Computed values

compound	case	theory	remark	E_removal (easiest site found, any ligands from the surface) [eV]
GaAs (110) surface, bare before adsorption, with 0.7 × 10¹⁴ O atoms/cm² adsorbed	removal of one surface atom as GaO(g), surface area of 1.35 nm² per cell	HSE06//r²SCAN+rVV10	not checked against measurements; a rebuilt layer, which a real surface needn't reach; an upper bound	6.24
F-covered Ir(100) at a coverage of 6.8 F atoms/nm², starting from the clean surface	removal of one surface atom as Ir(g), surface area of 1.18 nm² per cell	rev-vdW-DF2//r²SCAN+rVV10	not checked against measurements; an upper bound	8.01
4H-SiC(000-1) with one H on each top C atom, after adsorbing 6.1 HCl per nm²	removal of one surface atom as SiCl3(g), surface area of 0.98 nm² per cell	HSE06//r²SCAN+rVV10	not checked against measurements; a rebuilt layer, which a real surface needn't reach; an upper bound; on the hexagonally stacked one of this polytype's two terraces	2.33
diamond(100)-(2×1), with one H on each dimer atom, after adsorbing 1.0 HF per nm²	removal of one surface atom as CH2(g), 1.01 nm² cell	r²SCAN+rVV10	not checked against measurements; a rebuilt layer, which a real surface needn't reach; an upper bound	5.91
Ge(100)-(2×1) + 1 H per dimer atom + 12.5 O/nm²	removal of one surface atom as Ge(g), surface area of 1.28 nm² per cell	rev-vdW-DF2//r²SCAN+rVV10	not checked against measurements; a rebuilt layer, which a real surface needn't reach; an upper bound	5.66
rutile SnO2(110) hydroxylated with 4.7 terminal + 4.7 bridging OH nm⁻², with 4.7 OH nm⁻² exchanged for Br	removal of one surface atom as SnBr4(g), surface area of 1.29 nm² per cell	RPBE//r²SCAN+rVV10	not checked against measurements; an upper bound; sensitive to the slab's thickness	1.61
O-covered Au(111) at a coverage of 3.4 O atoms/nm², starting from the clean surface	removal of one surface atom as Au(g), surface area of 0.87 nm² per cell	RPBE//r²SCAN+rVV10	not checked against measurements; a rebuilt layer, which a real surface needn't reach; an upper bound	2.82
Si(111) slab with F surface coverage of 11.7 atoms per square nanometre, built from the bare (2×2) surface with adatoms and rest atoms	removal of one surface atom as SiF2(g), surface area of 1.53 nm² per cell	r²SCAN+rVV10	not checked against measurements; a rebuilt layer, which a real surface needn't reach; an upper bound	2.34